Simulation summary

Within r2SCAN+rVV10, Li5CuSbAs [No. 51] is found to have a mean atomic volume of 16.9 Å³/atom. BaPbMn2O6 [P63mc] was studied in r²SCAN, where its mean atomic volume equals 12.4 Å³/atom. Within r²SCAN, Nb2Pb15Se3 [P-6m2] is found to have a mean atomic volume of 28.6 Å³/atom. Ba2LuWO6 [No. 166] was studied in r2SCAN+U, where its mean atomic volume equals 14.6 Å³/atom. Within r²SCAN, Ta3NbGa2C2 [P3m1] is found to have a mean atomic volume of 14.2 Å³/atom. Within GGA-PBE, K2HfS3 [No. 36] is found to have a mean atomic volume of 29.5 Å³/atom. BaCoN [No. 63] was studied in r²SCAN, where its mean atomic volume equals 21.5 Å³/atom. ordered ZrI1.5Br0.5 [No. 8] was studied in r2SCANh, where its mean atomic volume equals 32.5 Å³/atom.